Relaxed structures from a DFT study of P on N's site at the threading screw (c-type) dislocation in AlN (P63mc)

They can include metastable forms and reference structures, such as a clean host or a free molecule. Learned potentials proposed many of the starting structures, and made any amorphous part.

The defect in the dipole's cell (Al336N335P), relaxed in r2SCAN:
672
Lattice="17.0646 -18.8737 2.4891 20.2065 18.8737 -2.4891 0 0 9.9566" pbc="T T T"
N 26.638 11.696 -1.443
N 17.374 11.674 -1.341
N 23.542 11.711 -1.258
N 15.847 14.326 -1.346
N 20.45 11.703 -1.224
N 18.903 14.414 -1.133
N 21.999 14.415 -1.08
Al 14.232 9.873 -1.011
Al 26.665 9.89 -0.9
Al 15.801 7.217 -0.817
Al 25.099 7.218 -0.763
Al 17.35 9.884 -0.769
Al 15.799 12.537 -0.834
N 20.442 17.118 -0.846
Al 20.446 9.898 -0.664
Al 23.551 9.906 -0.707
Al 25.114 12.587 -0.7
Al 18.896 7.194 -0.644
Al 21.996 7.207 -0.622
Al 18.894 12.593 -0.644
Al 22.001 12.596 -0.597
Al 17.336 15.284 -0.559
Al 17.348 4.504 -0.544
Al 23.559 4.53 -0.503
Al 20.451 4.504 -0.449
Al 20.447 15.288 -0.428
Al 18.911 1.812 -0.209
Al 22.025 1.815 -0.188
Al 25.133 1.91 -0.222
N 4.914 4.508 -0.126
Al 1.797 0.89 0.046
Al 20.443 -0.877 0.12
Al 4.894 0.886 0.063
Al 32.765 0.893 0.099
Al 35.952 0.887 0.065
N 32.802 4.485 0.132
N 7.98 4.612 0.089
Al 14.129 -0.919 0.204
Al 23.559 -0.874 0.194
Al 7.937 0.927 0.234
N 9.334 2.073 0.161
N 28.03 -2.178 0.365
N 9.597 7.199 0.411
Al 15.774 -3.573 0.5
Al 6.451 3.594 0.466
Al 25.065 -3.635 0.609
Al 26.614 -1.091 0.576
N 29.663 4.436 0.618
N 11.159 4.498 0.59
N 11.152 9.877 0.568
N 29.79 -4.533 0.727
Al 11.063 1.496 0.667
Al 12.67 -3.524 0.818
Al 31.263 3.499 0.787
Al 7.976 6.342 0.809
N 12.708 7.196 0.77
N 28.178 7.185 0.835
Al 26.592 -6.373 0.945
Al 29.687 -1.589 0.855
Al 9.446 3.766 0.877
N 14.257 9.885 0.89
N 7.975 -4.477 1.034
N 31.489 -1.957 1.041
N 12.874 1.957 1.041
N 26.628 9.882 0.999
Al 28.084 -3.846 1.083
N 14.281 4.549 1.105
N 26.593 4.463 1.11
N 15.815 7.205 1.084
N 25.067 7.196 1.132
N 17.357 9.898 1.131
N 15.804 12.591 1.063
Al 11.13 -6.277 1.16
N 9.56 -1.733 1.202
Al 11.116 6.294 1.174
Al 29.762 6.25 1.212
N 20.442 9.903 1.237
N 23.532 9.907 1.192
N 25.086 12.603 1.202
Al 9.569 -8.981 1.287
Al 29.748 -6.334 1.306
N 4.896 -4.465 1.319
N 18.896 7.185 1.257
N 21.984 7.193 1.28
Al 12.671 8.985 1.333
N 18.898 12.614 1.256
N 21.99 12.612 1.302
N 17.344 15.321 1.336
N 17.344 4.473 1.355
N 23.528 4.479 1.402
Al 28.218 8.974 1.43
Al 8.013 -6.294 1.527
Al 9.563 -3.614 1.492
N 6.426 -1.768 1.504
N 20.436 4.477 1.452
Al 14.228 11.669 1.486
N 20.445 15.312 1.47
Al 31.345 -3.691 1.614
N 3.344 -1.761 1.635
N 34.393 -1.734 1.559
N 15.77 1.747 1.591
Al 28.135 3.524 1.583
Al 12.704 3.675 1.563
Al 14.236 6.338 1.584
Al 26.65 6.286 1.6
Al 15.789 8.998 1.627
Al 26.649 11.654 1.639
N 24.994 1.743 1.674
N 18.877 1.769 1.692
N 21.965 1.767 1.715
Al 25.1 8.989 1.696
Al 17.341 11.685 1.739
Al 15.779 14.374 1.721
Al 17.335 6.295 1.821
Al 18.892 8.99 1.797
Al 21.996 8.998 1.825
Al 23.55 11.692 1.82
Al 6.465 -3.604 1.891
N 1.794 0.932 1.945
Al 15.773 3.605 1.925
Al 20.442 6.297 1.919
Al 23.548 6.303 1.862
Al 20.443 11.694 1.853
Al 18.883 14.391 1.943
Al 3.353 -3.593 2.045
N 17.31 -0.928 2.009
N 20.433 -0.924 2.022
N 4.898 0.935 1.968
N 35.943 0.942 1.957
N 32.721 1.015 2.032
N 27.913 1.692 2.018
Al 25.091 3.603 1.998
Al 21.996 14.387 1.997
N 14.102 -0.974 2.125
N 23.545 -0.942 2.103
N 7.942 0.942 2.098
Al 18.883 3.603 2.092
Al 21.989 3.605 2.114
Al 7.884 -0.886 2.203
Al 32.793 -0.897 2.162
Al 10.678 -0.726 2.186
Al 14.137 0.946 2.195
Al 20.438 17.077 2.23
N 18.867 -14.371 2.296
N 18.876 -3.608 2.282
N 21.988 -3.616 2.328
Al 1.794 -0.901 2.334
Al 4.89 -0.907 2.307
Al 35.951 -0.895 2.312
N 15.74 -14.367 2.363
N 15.757 -3.613 2.395
N 26.608 -1.058 2.411
Al 17.316 0.912 2.354
Al 20.42 0.914 2.405
Al 23.479 0.909 2.44
N 10.968 0.991 2.422
N 6.471 3.622 2.372
N 17.315 -11.682 2.484
N 20.426 -11.678 2.472
N 18.875 -8.986 2.515
N 17.321 -6.294 2.494
N 20.431 -6.294 2.46
N 25.088 -3.666 2.513
Al 29.162 0.527 2.455
Al 26.387 0.799 2.481
N 14.196 -11.675 2.648
N 23.522 -11.651 2.606
N 15.767 -8.996 2.613
N 21.979 -8.983 2.565
N 23.539 -6.318 2.578
Al 3.351 1.786 2.641
N 14.211 -6.332 2.681
N 12.641 -3.677 2.723
Al 15.747 -1.765 2.738
Al 18.873 -1.779 2.692
Al 21.976 -1.786 2.739
N 29.658 -1.165 2.663
Al 34.389 1.794 2.68
N 9.551 3.693 2.735
N 31.287 3.682 2.701
N 8.022 6.323 2.709
Al 17.312 -15.287 2.824
Al 20.418 -15.293 2.826
N 25.097 -9.006 2.759
N 26.643 -6.344 2.846
Al 6.432 1.786 2.755
N 12.642 -8.984 2.857
Al 20.425 -4.479 2.945
Al 25.029 -1.853 2.942
Al 4.906 4.485 2.95
Al 14.201 -15.287 2.962
Al 18.873 -12.594 3.007
N 11.071 -11.679 2.951
Al 17.329 -4.475 2.978
N 28.176 -3.738 2.961
Al 9.491 1.846 3.033
Al 15.77 -12.59 3.091
Al 21.967 -12.59 3.071
Al 17.331 -9.895 3.127
Al 20.422 -9.89 3.107
Al 18.879 -7.183 3.078
Al 21.966 -7.188 3.125
N 11.083 -6.295 3.061
Al 23.511 -4.51 3.065
N 11.156 6.274 3.075
N 29.748 6.35 3.107
Al 23.508 -9.88 3.237
N 9.53 -8.985 3.185
Al 15.79 -7.2 3.185
N 29.778 -6.311 3.204
Al 14.245 -4.533 3.173
Al 7.975 4.518 3.221
Al 32.888 4.551 3.164
N 12.704 8.969 3.233
Al 12.658 -12.589 3.319
Al 14.226 -9.887 3.294
Al 25.059 -7.217 3.322
Al 12.731 -1.955 3.313
Al 28.143 -1.928 3.327
Al 31.377 1.974 3.313
N 28.188 9.006 3.332
N 7.953 -6.324 3.427
Al 26.575 -4.559 3.389
N 9.422 -3.719 3.362
N 14.258 11.668 3.384
Al 26.628 -9.89 3.494
Al 12.678 -7.196 3.458
N 31.31 -3.566 3.508
N 12.671 3.52 3.46
N 28.102 3.839 3.464
N 14.248 6.27 3.478
N 26.59 6.367 3.495
Al 9.562 7.185 3.482
N 15.806 8.975 3.525
N 26.63 11.683 3.54
Al 11.117 -9.895 3.586
Al 28.182 -7.21 3.624
N 25.07 9.016 3.595
Al 11.118 9.877 3.648
N 17.363 11.68 3.636
N 15.83 14.369 3.609
Al 11.1 -4.508 3.651
Al 11.073 4.49 3.688
Al 29.756 4.58 3.678
N 17.347 6.269 3.719
N 18.901 8.979 3.696
N 21.989 8.995 3.725
N 23.54 11.713 3.72
Al 9.563 -7.206 3.811
Al 29.724 -4.539 3.813
N 6.425 -3.571 3.8
N 10.966 -1.376 3.788
N 15.788 3.563 3.816
N 20.44 6.278 3.818
N 23.526 6.288 3.762
N 20.449 11.7 3.754
N 18.904 14.403 3.845
N 3.334 -3.565 3.944
N 29.741 1.281 3.886
N 25.067 3.575 3.886
Al 12.661 7.183 3.86
Al 28.21 7.213 3.906
N 22.002 14.414 3.898
N 18.887 3.575 3.99
N 21.98 3.575 4.013
Al 14.224 9.875 3.969
Al 7.964 -4.591 4.148
N 7.904 -0.867 4.051
N 32.789 -0.826 4.074
N 14.13 0.867 4.11
Al 27.967 2.061 4.073
Al 26.657 9.886 4.08
Al 15.788 12.564 4.13
N 20.459 17.112 4.13
Al 9.287 -2.053 4.19
Al 31.163 -1.785 4.215
N 1.79 -0.872 4.233
N 4.879 -0.873 4.207
N 35.949 -0.864 4.207
N 17.313 0.879 4.246
Al 14.198 4.484 4.158
Al 26.601 4.63 4.206
Al 15.776 7.188 4.161
Al 25.084 7.238 4.217
Al 17.338 9.882 4.207
N 26.503 0.807 4.333
N 20.426 0.883 4.305
N 23.504 0.876 4.337
Al 12.464 1.765 4.27
Al 18.884 7.191 4.333
Al 20.442 9.895 4.314
Al 23.545 9.91 4.271
Al 18.892 12.586 4.334
Al 25.113 12.59 4.278
Al 4.896 -4.498 4.397
Al 17.316 4.495 4.431
Al 21.99 7.204 4.356
Al 21.999 12.596 4.381
Al 17.341 15.271 4.419
N 3.387 1.815 4.541
Al 20.434 4.503 4.528
Al 23.542 4.515 4.474
Al 20.451 15.283 4.549
Al 6.429 -1.806 4.639
N 15.813 -1.818 4.634
N 18.902 -1.807 4.591
N 22.012 -1.812 4.64
Al 34.358 -1.789 4.599
Al 15.711 1.804 4.611
N 34.487 1.854 4.568
N 17.312 -15.25 4.722
N 20.425 -15.258 4.726
Al 3.342 -1.802 4.719
N 6.522 1.81 4.656
N 20.447 -4.496 4.846
N 25.122 -1.852 4.822
Al 18.863 1.812 4.765
Al 21.97 1.821 4.814
Al 25.05 1.834 4.783
N 14.197 -15.233 4.852
N 18.878 -12.572 4.907
N 17.339 -4.5 4.877
N 9.705 1.854 4.891
N 4.943 4.5 4.852
N 15.765 -12.562 4.99
N 21.985 -12.57 4.971
N 17.333 -9.888 5.026
N 20.436 -9.882 5.007
N 18.888 -7.19 4.978
N 21.994 -7.191 5.025
N 23.56 -4.513 4.968
Al 1.827 0.891 5.023
Al 36.013 0.9 5.026
Al 17.31 -17.08 5.121
N 23.541 -9.877 5.136
N 15.793 -7.216 5.083
N 14.273 -4.603 5.068
N 12.915 -2.065 5.147
Al 17.354 -0.878 5.082
Al 20.447 -0.878 5.1
Al 4.937 0.883 5.052
N 8.061 4.512 5.112
N 32.952 4.686 5.057
N 12.656 -12.519 5.204
N 14.215 -9.862 5.191
N 25.107 -7.205 5.219
N 28.415 -1.778 5.246
Al 14.31 -0.922 5.23
Al 23.549 -0.874 5.185
Al 8.131 0.921 5.162
Al 32.999 0.964 5.171
N 31.656 2.191 5.16
N 26.674 -4.513 5.276
Al 26.674 -0.887 5.339
Al 15.772 -14.382 5.445
Al 18.873 -14.39 5.374
N 26.664 -9.894 5.393
N 12.653 -7.188 5.359
Al 18.893 -3.573 5.362
Al 21.991 -3.577 5.408
N 9.611 7.191 5.38
N 11.097 -9.859 5.484
N 28.224 -7.21 5.521
Al 20.434 -6.275 5.54
Al 15.797 -3.589 5.461
Al 6.479 3.578 5.461
N 11.153 9.88 5.547
Al 17.334 -11.69 5.563
Al 20.425 -11.688 5.551
Al 18.884 -8.983 5.593
Al 21.974 -8.98 5.647
Al 17.343 -6.28 5.569
N 11.09 -4.489 5.551
Al 25.08 -3.591 5.623
Al 11.182 -1.498 5.643
Al 29.896 1.643 5.625
N 11.181 4.496 5.581
N 29.785 4.594 5.563
Al 14.236 -11.662 5.718
Al 23.512 -11.675 5.694
Al 15.798 -8.994 5.692
N 9.536 -7.186 5.711
Al 23.53 -6.288 5.663
N 29.79 -4.525 5.702
Al 25.078 -8.995 5.838
Al 14.271 -6.339 5.773
Al 9.581 3.522 5.799
Al 31.475 3.886 5.835
Al 8.018 6.288 5.78
N 12.704 7.187 5.756
N 28.181 7.232 5.812
Al 12.681 -8.979 5.933
Al 26.633 -6.304 5.922
Al 12.801 -3.764 5.853
N 14.254 9.882 5.866
Al 11.128 -11.653 6.023
Al 28.201 -3.565 5.985
N 9.372 -1.953 6.003
N 28.125 2.067 5.951
N 14.269 4.483 6.04
N 26.635 9.919 5.981
N 15.822 12.564 6.029
Al 11.128 -6.293 6.123
N 7.963 -4.541 6.052
N 26.549 4.616 6.069
N 15.807 7.187 6.056
N 25.058 7.246 6.114
N 17.358 9.885 6.106
N 31.33 -1.807 6.169
N 12.688 1.736 6.205
Al 11.114 6.277 6.164
Al 29.789 6.353 6.213
N 18.896 7.184 6.233
N 20.442 9.904 6.215
N 23.529 9.925 6.17
N 18.903 12.607 6.236
N 25.096 12.62 6.178
Al 9.57 -8.982 6.261
Al 29.732 -6.308 6.292
N 4.895 -4.46 6.297
N 17.346 4.477 6.333
N 21.981 7.202 6.255
Al 12.672 8.98 6.311
N 21.994 12.617 6.281
N 17.359 15.308 6.327
N 20.444 4.479 6.429
N 23.527 4.5 6.371
Al 28.222 9.013 6.413
N 20.455 15.312 6.448
Al 8.007 -6.333 6.528
Al 9.54 -3.675 6.52
Al 31.306 -3.648 6.542
N 34.43 -1.775 6.498
N 6.474 -1.74 6.535
N 15.823 1.776 6.515
Al 12.683 3.615 6.495
Al 28.18 3.799 6.486
Al 14.23 6.296 6.537
Al 14.231 11.669 6.452
N 3.362 -1.76 6.62
Al 26.64 6.371 6.619
Al 15.785 8.987 6.599
Al 26.671 11.698 6.619
Al 29.84 -0.949 6.732
N 18.905 1.774 6.666
N 22.017 1.78 6.712
N 25.135 1.817 6.662
Al 25.099 9.027 6.682
Al 17.349 11.668 6.715
Al 15.812 14.32 6.707
Al 17.336 6.296 6.798
Al 23.548 6.322 6.835
Al 18.895 8.987 6.774
Al 21.998 9.005 6.803
Al 20.449 11.694 6.832
Al 23.557 11.706 6.799
Al 6.471 -3.599 6.87
N 1.835 0.931 6.923
N 4.948 0.935 6.947
N 36.031 0.938 6.93
Al 15.781 3.61 6.903
Al 20.445 6.3 6.896
Al 18.898 14.384 6.923
N 17.348 -17.049 7.018
Al 3.357 -3.591 7.027
N 17.354 -0.925 6.988
N 20.46 -0.917 7
N 33.074 0.917 7.011
Al 25.118 3.672 6.965
Al 22.008 14.391 6.975
Al 8.106 -0.943 7.148
N 14.305 -0.939 7.096
N 23.577 -0.907 7.078
Al 32.918 -0.901 7.139
N 8.154 0.98 7.083
Al 26.886 1.141 7.092
Al 18.893 3.607 7.067
Al 22.006 3.617 7.099
N 26.73 -0.902 7.227
Al 11.585 0.709 7.184
N 30.168 0.797 7.171
Al 14.373 0.886 7.209
Al 20.458 17.078 7.208
N 18.89 -14.368 7.275
N 15.785 -14.347 7.344
N 18.894 -3.604 7.262
N 22.005 -3.601 7.307
Al 1.811 -0.902 7.312
Al 4.927 -0.905 7.29
Al 35.975 -0.9 7.281
Al 17.362 0.916 7.329
N 20.443 -6.29 7.44
N 15.781 -3.613 7.367
N 11.27 -1.005 7.411
Al 20.462 0.92 7.381
Al 23.605 0.946 7.4
N 6.494 3.618 7.356
N 17.335 -11.671 7.462
N 20.443 -11.679 7.451
N 18.887 -8.983 7.493
N 21.993 -8.985 7.545
N 17.335 -6.291 7.47
N 25.114 -3.6 7.512
N 23.55 -11.678 7.59
N 14.243 -11.61 7.618
N 15.786 -8.974 7.591
N 23.553 -6.298 7.56
Al 3.384 1.786 7.617
N 25.105 -9.002 7.735
N 14.23 -6.312 7.673
N 12.698 -3.691 7.713
Al 18.904 -1.774 7.674
Al 22.012 -1.767 7.716
Al 6.508 1.768 7.691
Al 34.527 1.799 7.706
Al 31.589 1.853 7.72
N 9.611 3.677 7.704
N 31.359 3.694 7.688
N 8.036 6.332 7.671
Al 17.338 -15.283 7.804
Al 20.439 -15.293 7.804
N 12.655 -8.958 7.834
N 26.659 -6.327 7.81
Al 15.819 -1.78 7.759
Al 25.132 -1.733 7.843
Al 14.239 -15.25 7.92
N 11.104 -11.62 7.93
Al 20.441 -4.473 7.923
N 28.215 -3.62 7.874
Al 4.919 4.478 7.931
Al 18.886 -12.591 7.986
N 11.088 -6.265 8.025
Al 17.346 -4.477 7.952
Al 23.536 -4.478 8.043
Al 12.758 -1.849 8.024
Al 15.789 -12.57 8.063
Al 21.982 -12.597 8.052
Al 17.341 -9.886 8.106
Al 20.432 -9.89 8.085
Al 18.889 -7.18 8.056
Al 21.98 -7.183 8.102
N 11.161 6.294 8.066
N 29.765 6.329 8.109
Al 23.524 -9.893 8.212
N 9.536 -8.951 8.164
Al 15.805 -7.187 8.172
N 29.768 -6.296 8.192
Al 14.275 -4.513 8.2
Al 8.005 4.531 8.15
Al 32.914 4.534 8.199
N 12.71 8.977 8.21
Al 12.725 -12.478 8.307
Al 14.247 -9.847 8.275
Al 25.073 -7.207 8.289
Al 26.62 -4.526 8.305
Al 9.524 1.953 8.286
N 28.153 3.782 8.286
N 28.19 8.999 8.312
Al 12.685 -7.173 8.431
N 7.992 -6.259 8.424
N 31.378 -3.668 8.429
N 9.573 -3.518 8.418
N 12.826 3.721 8.364
N 14.29 6.325 8.438
N 14.271 11.66 8.352
Al 26.632 -9.898 8.47
Al 28.042 -1.868 8.479
N 26.607 6.333 8.51
Al 9.564 7.187 8.465
N 15.82 8.99 8.499
Al 11.129 -9.851 8.569
Al 28.18 -7.204 8.605
Al 11.171 -4.489 8.649
Al 11.147 4.505 8.648
N 25.077 9.013 8.578
Al 11.119 9.867 8.626
Al 29.743 4.5 8.652
N 17.361 6.278 8.7
N 23.527 6.298 8.734
N 18.909 8.98 8.675
N 21.991 8.998 8.703
Al 9.58 -7.176 8.803
Al 29.737 -4.506 8.768
N 6.454 -3.553 8.762
N 29.808 -1.146 8.777
N 11.289 1.37 8.776
N 15.821 3.576 8.812
N 20.448 6.279 8.797
Al 12.679 7.196 8.826
N 3.351 -3.562 8.925
Al 29.612 0.806 8.939
N 25.071 3.616 8.856
Al 28.222 7.194 8.892
N 32.931 -0.855 9.01
N 18.909 3.575 8.967
N 22 3.582 8.997
Al 8.043 -4.479 9.108
N 8.113 -0.86 9.063
N 14.353 0.868 9.055
Al 31.491 -1.956 9.158
Al 9.776 -1.762 9.219
N 1.809 -0.872 9.211
N 4.93 -0.871 9.183
N 35.978 -0.867 9.183
N 17.377 0.881 9.228
Al 12.966 2.052 9.187
Al 26.716 4.51 9.155
Al 14.282 4.59 9.158
N 20.47 0.883 9.278
N 23.611 0.89 9.294
Al 4.924 -4.482 9.374
P 27.306 0.989 9.399
N 3.35 1.815 9.515
Al 6.531 -1.797 9.557
N 18.884 -1.802 9.575
N 22.012 -1.8 9.617
Al 34.418 -1.795 9.61
N 6.439 1.826 9.586
N 34.364 1.814 9.606
N 17.332 -15.251 9.705
N 20.441 -15.258 9.704
Al 3.374 -1.798 9.69
N 15.742 -1.803 9.66
N 31.132 1.727 9.661
Al 15.822 1.81 9.653
N 14.225 -15.241 9.829
N 20.437 -4.491 9.823
N 25.111 -1.852 9.765
N 18.881 -12.57 9.886
N 17.316 -4.49 9.855
N 23.537 -4.522 9.94
N 12.56 -1.85 9.881
N 15.771 -12.555 9.965
N 21.989 -12.576 9.951
N 17.326 -9.877 10.006
N 20.432 -9.883 9.985
N 18.878 -7.184 9.957
N 21.982 -7.195 10
Al 17.356 -17.082 10.105
N 23.534 -9.887 10.109
N 15.769 -7.186 10.069
N 14.196 -4.506 10.09
Al 17.323 -0.876 10.07
N 12.674 -12.531 10.209
N 14.213 -9.858 10.175
N 25.08 -7.241 10.188
N 26.61 -4.636 10.205
N 12.64 -7.179 10.329
Al 18.879 -3.571 10.339
Al 15.786 -14.375 10.416
Al 18.885 -14.388 10.353
N 26.662 -9.897 10.371
Al 21.982 -3.575 10.383
Al 17.335 -11.683 10.54
Al 20.428 -11.689 10.528
N 11.097 -9.861 10.467
N 28.219 -7.22 10.508
Al 20.427 -6.273 10.516
N 11.069 -4.491 10.543
Al 18.88 -8.979 10.571
Al 21.97 -8.984 10.621
Al 17.332 -6.271 10.552
Al 23.518 -6.301 10.634
Al 14.245 -11.66 10.709
Al 23.516 -11.681 10.663
Al 15.789 -8.977 10.674
N 9.539 -7.179 10.7
Al 14.231 -6.285 10.746
Al 25.065 -9.016 10.814
Al 12.679 -8.97 10.915
Al 11.131 -11.66 11.012
N 17.3 -17.057 12.006
